Computed values

1. amorphous In-Ga-Zn oxide (In:Ga:Zn = 2:3:1), O atom (bonded to 3 In and 1 Zn; 3.06 Å from the defect) at an O vacancy holding one H (charge -1; as H on metal; the missing O was bonded to 1 In and 2 Ga; nearest metals In at 1.8 Å, Ga at 1.8 Å, Ga at 2.4 Å, Zn at 2.8 Å and In at 2.9 Å): LAK on r2SCAN geometries (remark: such values missed their lab check; a learned potential made the glass; metals trap two of the electrons, and in HSE06 such forms are almost never as stable as charge +1) ¹⁷O quadrupolar coupling constant C_Q -1.51 MHz
2. O₃ adsorbed on the bare (110) facet of Nb, coverage 0.81 per nm², reacted: split into 3 × O (on Nb), 2 O-O bonds opened: r2SCAN+rVV10 (remark: this method missed its lab check) ΔE_ads, reactive, from the gas phase (exothermic < 0) -17.34 eV
3. rhombohedral LaAlO₃ (R3̄c, No. 167), N substitutional on O neighboring a Hf substitutional on Al (N_O–Hf_Al), charge state 0: r2SCAN meta-GGA (remark: such values missed their lab check, which had only other elements) initial-state La 3d BE shift vs. pristine bulk (one atom, 2.8 Å from defect center) -0.20 eV, initial-state Al 2p BE shift vs. pristine bulk (one atom, 2.8 Å from defect center) -0.45 eV, initial-state La 3d core-level binding-energy shift relative to the perfect crystal, averaged over 2 atoms 2.9 Å from the defect center -0.06 eV, initial-state La 3d BE shift vs. pristine bulk (one atom, 3.0 Å from defect center) 0.03 eV, initial-state Al 2p BE shift vs. pristine bulk (one atom, 4.9 Å from defect center) -0.11 eV, initial-state La 3d BE shift vs. pristine bulk (one atom, 5.4 Å from defect center) -0.12 eV
4. formation of 2 OH* from H₂O₂* on Mo(110) at a precoverage of 12.5 CO nm⁻², lateral cell area: 1.12 nm²: harmonic transition-state theory on r2SCAN+rVV10//rev-vdW-DF2 (remark: the same calculation in rev-vdW-DF2 missed its lab check on clean surfaces' barriers; no saddle was found on the path) log10 k_f(200 °C) in s⁻¹ 13.0, log10 k_f(300 °C) in s⁻¹ 13.0, log10 k_f(400 °C) in s⁻¹ 13.1, log10 k_b (s⁻¹ per site, unit coverages) at 300 °C -34.0
5. beta-Ga2O3 (C2/m), Be on Ga's site next to S on O's site, charge +1, on the Ga site with 4 O at 1.84 to 1.87 Å and the O site with 3 Ga at 1.84 to 1.94 Å, atom: Be with 3 O at 1.60 to 1.65 Å and 1 S at 2.14 Å, part of the defect: r2SCAN meta-GGA ground-state Bader charge of Be 1.73 e
6. sphalerite-type GaN with Be and Hf occupying 16.7% and 16.7% of the cation sublattice, respectively, fully relaxed, single Ga₃₂Be₈Hf₈N₄₈ SQS: HSE06 on r2SCAN+rVV10 geometries (remark: not checked against measurements) ΔE_v relative to wurtzite (anion alignment) -0.29 eV, lowest unoccupied level relative to that of the wurtzite phase, aligned at the anions -0.09 eV
7. the reaction Ru(chd)(CO)3* → Ru(chd)(CO)2* + CO* on Ru(10-15) precovered with 5.9 CO per nm², 1.69 nm² cell, chd: 1,3-cyclohexadiene: optB88-vdW//rev-vdW-DF2 (remark: the same calculation in rev-vdW-DF2 missed its lab check on clean surfaces' barriers; the clean surface was searched harder than the layer; it binds differently on the clean surface) transition-state destabilisation relative to the clean surface, both energies referenced to the gas (positive = less stable) 0.09 eV
8. m-HfO₂, Cu in an interstitial position neighboring an Al substitutional on Hf (Cuᵢ–Al_Hf), charge state -2: r2SCAN meta-GGA O QTAIM charge (single atom, 3.1 Å from the defect centre, lower-valued of 2 site types there) -1.37 e, Bader charge of one O atom 3.1 Å from the defect center (higher value of the 2 types at that distance) -1.31 e, avg. Bader charge (2 O sites, 3.3 Å from defect center) -1.31 e, Bader charge on a single Hf atom at 3.3 Å from the defect centre 2.60 e, Bader charge on a single Hf atom at 3.7 Å from the defect centre 2.46 e, Bader charge on a single O atom at 3.7 Å from the defect centre -1.35 e
9. amorphous In-Ga-Zn oxide (In:Ga:Zn = 10:1:1), O atom (bonded to 2 In and 1 Zn; 3.77 Å from the defect) at an O vacancy holding two H (charge +2; as one H on metal and a hydroxyl; the missing O was bonded to 2 In and 1 Ga; nearest metals Ga at 1.8 Å, In at 2.0 Å, In at 2.3 Å, In at 3.2 Å and In at 3.5 Å): r2SCAN meta-GGA (remark: such values missed their lab check; a learned potential made the glass) ¹⁷O quadrupolar coupling constant C_Q 4.02 MHz, quadrupole asymmetry parameter η 0.14
10. monoclinic As₂Se₃, Mn in an interstitial position (Mnᵢ): r2SCAN+rVV10 (remark: this charge state isn't settled) QTAIM charge of the Mn atom with the defect in the 0 charge state 0.94 e
11. single Ga atom adsorbed on the pristine β-Si₃N₄(0001) surface: r2SCAN+rVV10 (remark: this method missed its lab check on metal adatoms; the adatom is metastable, as it's lower once it enters or rearranges the surface; the surface is metastable, as it has a lower form) adsorption energy referenced to the isolated gas-phase atom (negative if bound) -3.165 eV
12. pristine (111) facet of Ag, ordered monolayer of the alcohol C4H10O (R-OH → RO* + ½ H2, R = butyl), 2-molecule cell, 3.97 molecules/nm²: optB88-vdW on rev-vdW-DF2 geometries (remark: not checked against measurements; noisy by about 0.05 eV) bare-substrate work function 4.78 eV
13. AlHCp adsorbed on Al/Cu-terminated θ-CuAl2(101): rev-vdW-DF2 (remark: this method missed its lab check; some starts fell apart, so it may be short-lived) formation energy, ΔE_form, using solid Al, CH₄ gas and H₂ gas as references 5.02 eV
14. hydroxylated (111)-oriented slab of bixbyite In₂O₃ with 3.4 bridged OH groups per nm², surface In atom (bonded to 5 O; 1.5 Å below the adsorbate-free surface's top heavy atom) beside the adsorbed product of the step O-H* + MgCp2 → O-Mg(C5H5)* + CpH, surface coverage 0.56 nm⁻²: r2SCAN ΔSCF on r2SCAN+rVV10 geometries (remark: its lab check passed, but had no case like this; the product may have lower forms) In 3d5/2 CLS relative to the substrate component 0.51 eV, initial-state contribution to the In 3d5/2 core-level shift relative to the substrate peak 0.46 eV, core-hole screening contribution to the In 3d5/2 BE shift relative to the substrate signal 0.05 eV
15. ZrSi2 (Cmcm), F migration by the interstitial mechanism, in the slowest direction, along [010]: r2SCAN + harmonic transition-state theory (remark: not checked against measurements; most of the impurity would be trapped at vacancies, so a measured diffusivity would be lower) log10 diffusivity (m²/s, T = 100 °C) -25.7, log10 diffusivity (m²/s, T = 400 °C) -16.8, log10 diffusivity (m²/s, T = 800 °C) -12.7, diffusion activation energy Q (from the slope of the Arrhenius plot at 400 °C) 1.48 eV, log10 D_0 (D_0 in m²/s, T = 400 °C) -5.7
16. the gas-phase dissociation CoCp(thf) → CoCp + THF, thf: tetrahydrofuran: r2SCAN-D4//ωB97X-D3(BJ) (remark: not checked against measurements) dissociation energy at 0 K 1.22 eV